When a (100)-oriented orthorhombic Pt2GeSi surface (Pmma) (7.5 Å thick) is calculated with GGA-PBE, the work function is 4.92 eV.
When a (010)-oriented orthorhombic CoNiGeSi surface (Pmc21) (17.5 Å thick) is calculated with GGA-PBEsol, the work function is 4.38 eV.